At the HSE06-D3(BJ)//r2SCAN+rVV10 level, gaseous InHF2 (remark: only r2SCAN+rVV10 has a lab check's verdict) shows a ΔE for 2 monomers → dimer, per dimer of -2.01 eV.